Computed values

Formula  Case  Method  Remark  Result
cubic diamond (carbon)  C-C pair (C(i)–C(i)), charge -1, spin 1/2, about C1 symmetry, nucleus: C with 3 C at 1.28 to 1.41 Å, part of the defect, 2.36 Å from the atom with the most spin  HSE06  -  carbon-13 contact hyperfine coupling 2.48 MHz; dipolar ¹³C hyperfine coupling constant T (A∥ = a_iso + 2T) 0.65 MHz; Voronoi atomic spin population ρ 0.000 electrons; PAW-sphere p spin population of the atom -0.003 electrons
gaseous RuF2  -  ωB97M(2)//PBE0-D3(BJ)  spin-orbit coupling is treated only roughly  energy of the broken-symmetry triplet relative to the quintet 64.3 kJ/mol
surface reaction COH(ads) → OH(ads) + C(ads) on Mo/N-terminated β-Mo2N(001)  -  rev-vdW-DF2  -  transition-state C–O bond length for the bond being broken 1.75 angstrom; magnitude of the imaginary vibrational wavenumber at the saddle point, slab kept rigid 335 cm⁻¹; Q_ads^TS (Bader, net) -1.23 e; change in forward activation energy on including zero-point energy -0.03 eV
the reaction NH2NH* → NHNH* + H* on Rh(111)  -  harmonic transition-state theory on RPBE//rev-vdW-DF2  -  log10(k_1/s⁻¹), forward step, T = 200 °C 3.9; log10(k_1/s⁻¹), forward step, T = 300 °C 5.5; log10(k_1/s⁻¹), forward step, T = 400 °C 6.7; log10 of the reverse rate coefficient in s⁻¹ per surface site at 300 °C, for unit coverages of the reacting species 6.0
α-cristobalite SiO2(101) with single silanols (one OH per surface Si) at 4.9 per nm²  reaction O-Zr(C5H5)(NMe2)2* → O-Zr(C5H5)(NMeCH2)* + HNMe2 (hydrogen transfer between ligands; following O-H* + ZrCp(NMe2)3 → O-Zr(C5H5)(NMe2)2* + HNMe2; the grafted Zr is bonded to one O of the surface), 1.63 nm² cell  r2SCAN+rVV10  -  ZPE correction to the barrier -0.14 eV
cyclo[CH(SiH)CHCHCHCH] adsorbed on Si-terminated C49-TiSi2(021) (axes a < c < b)  -  r2SCAN+rVV10//rev-vdW-DF2  the same calculation in rev-vdW-DF2 missed its lab check  formation energy E_f with respect to gaseous SiH4, CH4 and H2 5.15 eV
a-GeS2  reaction S-S + HF → S-F + H-S of one molecule with one S-S bond, mean over 3 typical bonds  PBE0-D3(BJ) on r2SCAN+rVV10 geometries  the same calculation in r2SCAN+rVV10 missed its lab check on reaction energies; a learned potential made the glass; many such bonds gave no path  energy change on reaction, starting from the free gas and the gas-free glass (negative when favoured) 1.26 eV
amorphous Si3N4 with 4.3 NH2 and 4.3 NH per nm²  Mo(CO)6 adsorbed on a full inhibitor layer of butanoic acid (bound by nPrCOOH + NH2* → C4H7O2* + NH3; 4.3 per nm²), less one molecule per cell,, 1.16 nm² cell  HSE06-D3(BJ)//r2SCAN+rVV10  not checked against measurements; one patch of a glass that a learned potential made; the slab has a lower form  non-dissociative adsorption energy (negative if bound) -0.66 eV